Computed values

r2SCAN run on alpha-silver orthovanadate finished: density = 6.30 g/cm³, energy relative to the most stable decomposition products = -49 meV/atom, atomization energy per atom = 4.34 eV/atom